Computed values

| Compound | Symmetry | System | Functional | Remark | Result |
|---|---|---|---|---|---|
| beta-Ti3Au | - | (1 0 0)-oriented surface, terminated by Ti over Ti2Au | DFT (r2SCAN) | - | work function 3.46 eV |
| ZrRhGa | P-62m, no. 189 | (11-20)-oriented surface, terminated by Ga over 2 Zr | DFT (r2SCAN) | - | work function 3.85 eV |
| antifluorite sodium selenide | Fm-3m, no. 225 | arsenic substituting for selenium (AsSe) | r2SCAN+rVV10 with HSE06 band edges | - | transition level above valence band (+1/0) 0.66 eV; transition level below conduction band (+1/0) 2.39 eV; transition level above valence band (0/-1) 1.88 eV; transition level below conduction band (0/-1) 1.17 eV |
| Na2MgSi5O12 | P2/c | Ca on Na's site, site 2f at 0.5 0.46 0.25, in the growth that favours it most | r2SCAN with HSE06 band edges | further charges may be stable | formation energy with Fermi level at valence band top (charge +1) -3.61 eV; formation energy with Fermi level at valence band top (charge -1) 8.33 eV |
| H-type lanthanum disilicate | P-1, no. 2 | zirconium substituting for lanthanum (ZrLa), lattice site 2i, frac. coords [0.24, 0.72, 0.35] | r2SCAN with HSE06 band edges | further charges may be stable | zero phonon line (hole capture at charge 0) 4.85 eV; relaxation energy (hole capture at charge 0) 1.22 eV; mean phonon energy (hole capture at charge 0) 68 meV; lower bound on the Huang Rhys factor (hole capture at charge 0) 18.1; classical barrier to nonradiative capture (hole capture at charge 0) 2.69 eV; emission peak if radiative (hole capture at charge 0) 3.63 eV |
| rhombohedral YOF | R-3m | O on F's site | r2SCAN with HSE06 band edges | - | zero phonon line (electron capture at charge 0) 5.36 eV; relaxation energy (electron capture at charge 0) 1.41 eV; mean phonon energy (electron capture at charge 0) 48 meV; lower bound on the Huang Rhys factor (electron capture at charge 0) 29.6; classical barrier to nonradiative capture (electron capture at charge 0) 2.77 eV; emission peak if radiative (electron capture at charge 0) 3.95 eV |
| LiAsO3 | C2/c | (110) surface, ending in O (out of AsO2) over AsO (out of AsO2) and O | DFT (r2SCAN) | - | filled surface states above valence top 1.10 eV; tensile surface stress averaged over directions 0.3 N/m |
| coesite (silica) | C2/c, no. 15 | nitrogen substituting for oxygen (NO), on the 8f position with (x, y, z) = (0.21, 0.46, 0.98) | r2SCAN with HSE06 band edges | - | emission width at 300 K (electron capture at charge 0) 0.88 eV |